When the (150) surface of Mg5Se4S [Cmc21] is calculated with r²SCAN, the VBM depth below vacuum is 6.5 eV.
When the (100) face of Na2ZnSnSe4 [I-4, #82] is calculated with r²SCAN, the VBM depth below vacuum is 6.1 eV.